First-principles data

formula & space group & case & functional & remark & result \\
\hline
Bi$_{4}$AuPd$_{5}$ & Immm & - & DFT-r2SCAN & - & distance from Bi to its farthest first-shell neighbor 3.025 Å \\
Cl & Cmce & - & r2SCAN+D3(BJ) & - & m$_{e}$* 2.85 m₀ \\
Sn$_{2}$HfS$_{6}$ & - & 2D slab & DFT-r2SCAN & - & m$_{e}$* 0.65 m₀ \\
MnCa$_{2}$S$_{3}$ & P-3m1 & - & LDA+U & not the ground state & hole effective mass (harmonic mean over directions) 0.491 m₀; largest on-site spin moment 4.598 μ_B \\
LiF5 & I41/amd & - & PET-MAD-S 1.6 (machine-learned potential) & - & mean atomic volume 12 Å³ per atom \\
ZnGeF$_{6}$ & P-31c & - & SCAN & - & m$_{e}$* 0.51 m₀ \\
Ru$_{4}$MnSi$_{3}$ & I4/mmm & - & PBEsol+DMFT & - & largest local d moment surviving at long times in the paramagnet 3.314 μ_B; maximum equal-time d-shell moment 3.525 μ_B \\
C15 Co$_{2}$Nb & - & -3.6% uniaxial strain along [111] & r2SCAN-L & - & E$_{strain}$ 19.81 meV per atom; uniaxial stress σ (positive in tension) -13.85 GPa \\
Ni2Cu4Al9 & P-3m1 & at 5 GPa & DFT-r2SCAN & - & a 4.034 Å; lattice constant c 14.52 Å; mass density 4.987 g cm⁻³; mean distance to the closest neighbouring atom 2.393 Å; shortest Ni–neighbor distance in the first coordination shell 2.367 Å; distance from Ni to its farthest first-shell neighbor 2.722 Å \\
CrLiCs$_{2}$H$_{6}$ & P-3m1 & on the lattice of Rb2LiCrH6 & PBEsol+DMFT & - & largest local d moment surviving at long times in the paramagnet 3.273 μ_B; maximum equal-time d-shell moment 3.453 μ_B \\
Zn$_{2}$Cd$_{4}$S$_{3}$Te$_{3}$ & Cm & +1% biaxial strain in the (001) plane, other dimensions held & PET-OMat-S (machine-learned potential) & - & E$_{strain}$ 1.881 meV per atom; average in-plane stress (tensile positive) 1.021 GPa \\
YAg$_{2}$NaCl$_{6}$ & R3 & - & MACE-MPA-0 (machine-learned potential) & - & wavenumber of the lowest-lying optical phonon at the Brillouin zone centre (negative if imaginary) 33.64 cm⁻¹ \\